With rev-vdW-DF2, we obtain for Ti(CH3)(NH)Cl3 adsorbed on N/Ti-terminated TiN(100) a minimum adsorbate–surface Ti–N distance of 2.27 Å, a minimum Ti-Ti bond length between adsorbate and surface of 2.97 Å, a minimum adsorbate–surface Cl–Ti distance of 2.44 Å, a minimum adsorbate–surface N–Ti distance of 1.97 Å, a Ti–C bond length in the adsorbate of 2.12 Å and a longest Ti-Cl bond length in the adsorbate of 2.61 Å. Calculations on gas-phase ligand exchange between TaF5 and SiCl4 to form TaClF4 and SiCl3F with PBE0-D3(BJ)//ωB97X-D3(BJ) (remark: not checked against measurements) yield a Δ_rH(298 K) of -18.6 kJ mol⁻¹. Calculations on the reaction CHC* → CH* + C* on Si-terminated IrSi(011) (axes b < a < c) with r2SCAN+rVV10//rev-vdW-DF2 (remark: not checked against measurements) yield a reaction energy for separately adsorbed reactants and products of 1.61 eV. Calculations on a near-interfacial dangling bond on a C atom that replaces a top-layer Si and bonds to three other C atoms in SiO2-covered polar-face 4H-SiC (model 4) (0.9 Å into the 4H-SiC from interface 1, the Si face, (0001), of 4H-SiC against SiO2, total charge 0, reaction: C• + HF → C-F + H) with HISS (remark: one path at one site in one model; not checked against measurements) yield an IS energy referenced to the separated reactants, neutral dangling bond and gas-phase HF of -0.08 eV, a transition-state energy relative to the isolated neutral dangling bond and gas-phase HF of 2.81 eV, a relative energy of the final state (zero: separated neutral dangling bond and HF gas molecule) of 1.64 eV and a reaction energy from isolated reactants to isolated products of 1.51 eV. Calculations on the C(i)–H(i) center in diamond cubic silicon (charge 0, spin 1/2, about C1 symmetry, nucleus: C with 1 H at 1.10 Å and 3 Si at 1.84 to 1.91 Å, part of the defect, 1.84 Å from the atom with the most spin) with r2SCAN on HSE06 geometries yield a local spin population from Voronoi analysis of 0.018 electrons. Calculations on a Co(Zn) center in wurtzite zinc oxide (No. 186) (charge +1, spin 2, about Cs symmetry, nucleus: O with 1 Co at 1.86 Å and 3 Zn at 2.02 to 2.06 Å, 1.86 Å from the atom with the most spin) with r2SCAN on HSE06 geometries yield a ¹⁷O NQCC of -0.88 MHz and a local spin population from Voronoi analysis of 0.218 electrons. With PBE0-D3(BJ)//ωB97X-D3(BJ), we obtain for the gas-phase dissociative ionization e⁻ + ZrEtCl2 → ZrEtCl + Cl⁺ + 2 e⁻ (remark: not checked against measurements; a ground state's spin is unsure) an E_th (thermochemical, 0 K) of 18.28 eV. Calculations on the reaction Al-O + HF → Al-F + H-O of one molecule with one Al-O bond in amorphous Al2O3 (at one 1.88 Å bond picked for a low transition state, with the attacked Al bonded to 5 O, and the leaving O to 3 Al at angles of 94° and 131° to the bond, with the molecule beside it, before it reacts) with r2SCAN+rVV10 (remark: a learned potential made the glass; other bonds change too) yield an atoms-in-molecules (AIM) charge on the Al undergoing attack of 2.51 e, a QTAIM charge of the leaving O atom of -1.63 e, a Bader charge of the fluorine from the molecule of -0.83 e and a Bader charge q(H) of the transferred atom of 0.72 e.